DFT results

Compound  Space group  Method  QP energy gap at the vertex-corrected QSGW level [eV]  Smallest direct gap in vertex-corrected quasiparticle self-consistent GW [eV]
tetragonal NaInGeSe4  I-4  QSGW with the vertex  3.24  3.24
orthorhombic K2As2P  Fmmm  QSGW with the vertex  1.73  1.73
tetragonal Sr2Ca2As2O  I4/mmm  QSGW with the vertex  2.53  2.56
RbKP3  Fmmm  QSGW with the vertex  2.11  2.11